Q: What does r²SCANh give for K6CrSbTe3 (No. 186)?
A: The calculated E_gap is 0.00 eV.

Q: What does HSE06 give for ErAgTe2 (No. 156) (remark: 4f levels left out)?
A: The calculated E_gap is 1.77 eV.